Computed values

* monoclinic InGaZnO₄ (space group P2/m), iridium at the gallium position, ordered cations, spin moment of 1 μB in the +1 charge state and 2 μB in the 0 charge state: r²SCAN (remark: this method missed its lab check) transition level above valence band (+1/0) 1.40 eV, transition level below conduction band (+1/0) 0.39 eV
* initially clean Si(100)-p(2×2) with buckled dimers after adsorption of 5.1 HF molecules per nm², removal of one surface atom as SiF4(g), simulation cell with a 1.18 nm² cross-section parallel to the surface: HSE06//r²SCAN+rVV10 (remark: not checked against measurements; a rebuilt layer, which a real surface needn't reach; an upper bound) removal energy (at the easiest site found, with any ligands taken from the surface) 2.03 eV